{"formula": "GaN(0001), with three F for every four top Ga atoms", "case": "band of the Ga-F stretch of F bonded to Ga (3 modes per cell), A_cell = 1.0 nm²", "xc": "PBEsol", "remark": "the slab has an unscreened polarization field", "mean bond distance of the stretching bonds [Å]": 1.773}
{"formula": "clean (100) surface of TiN", "case": "reaction RuCp2 → C10H9Ru* + H* (by C-H scission, with the H going to the surface's N; RuCp2 = bis(cyclopentadienyl)ruthenium) at a full inhibitor layer of trimethoxy(propyl)silane (bound by Si(nPr)(OMe)3 → SiC5H13O2* + CH3O*; 1.7 per nm²), surface cell area 1.78 nm², p = 10 Pa", "xc": "transition-state theory on r²SCAN+rVV10", "remark": "not checked against measurements; the product can fall back, so it assumes a further step that takes 1 s; with estimated vibrations", "common logarithm of the net per-site reaction rate in s⁻¹ at 150 °C, competition from other reactions ignored": -26.7, "common logarithm of the net per-site reaction rate in s⁻¹ at 250 °C, competition from other reactions ignored": -23.9, "common logarithm of the net per-site reaction rate in s⁻¹ at 350 °C, competition from other reactions ignored": -22.0}
{"formula": "NbP", "sg": "I41md", "case": "free-standing 1.09 nm thick (112) film, 10 atomic layers, unlike faces with the top one Nb-terminated, 300 K, current along [11-1]", "xc": "PBEsol + non-self-consistent spin-orbit coupling on rescaled r²SCAN geometries", "remark": "not checked against measurements; functionals differ widely on its moments", "G_ball/W [G₀/nm]": 2.33, "conductance per unit cross-section in the ballistic limit [×10¹⁵ S/m²]": 0.166, "ballistic conductance per unit area relative to bulk": 4.72, "(σ/τ)/(σ/τ)_bulk at equal constant τ": 2.75}
{"formula": "single gas-phase pair of neutral Mo and Ag atoms", "case": "lowest electronic state found, relative to the separated-atom limit", "xc": "scalar-relativistic ωB97M-V", "remark": "not checked against measurements", "interaction energy at a separation of 0.3 Å [eV]": 11541.8, "interaction energy at a separation of 0.35 Å [eV]": 7939.3, "interaction energy at a separation of 0.4 Å [eV]": 5468.6, "interaction energy at a separation of 0.45 Å [eV]": 3877.1, "interaction energy at a separation of 0.5 Å [eV]": 2845.4, "interaction energy at a separation of 0.6 Å [eV]": 1631.5}
{"formula": "amorphous SiBCN with 8% H (modelled as Si28B24N54C8H10)", "case": "reaction Si-N + NH3 → Si-NH2 + H-N of one molecule with one Si-N bond, at one 1.75 Å bond picked as typical, with the attacked Si bonded to 4 N, and the leaving N to 3 Si at angles of 99° and 125° to the bond, with the molecule beside it, before it reacts", "xc": "r²SCAN+rVV10", "remark": "the glass is a bond-switching model", "distance of the departing nitrogen atom from the attacked silicon atom [Å]": 1.75, "Si(attacked)–N(molecule) distance [Å]": 4.30, "r(N_mol···H_transferred) [Å]": 1.02, "distance d(N–H) between the leaving and transferred atoms [Å]": 4.33}
{"formula": "single Mg adatom on freestanding graphene with a trivacancy (V3)", "xc": "RPBE on r²SCAN+rVV10 geometries", "remark": "the same calculation in r2SCAN+rVV10 missed its lab check", "binding strength at the deepest site, measured from the isolated atom (positive if bound) [eV]": 2.24, "transition-state energy relative to the isolated atom, for passage through the sheet [eV]": -1.71, "energy at the most stable site relative to an adatom on the pristine sheet [eV]": -2.29, "energy relative to an adatom on the pristine sheet at the transition state for passing through [eV]": -1.76}
{"formula": "reaction Mo((CH3)3CN)(NH2)* → Mo((CH3)3CNH)(NH)* on Mo/N-terminated β-Mo2N(001)", "xc": "optB88-vdW//rev-vdW-DF2", "remark": "the same calculation in rev-vdW-DF2 missed its lab check; the program warned about an electronic state; a much lower path may exist", "transition-state energy relative to the adsorbed reactant [eV]": 2.66}
{"formula": "bare molybdenum(110)", "case": "Mo(CO)6 adsorbed on a full inhibitor layer of acetylacetone (enol) (bound by Hacac → C5H7O2* + ½ H2; 3.3 per nm²), less one molecule per cell,, surface cell area 1.54 nm², p = 10 Pa", "xc": "transition-state theory on r²SCAN+rVV10", "remark": "not checked against measurements; with estimated vibrations", "log10 of the equilibrium fractional coverage by the intact molecule at 250 °C, ignoring reactions": -8.3}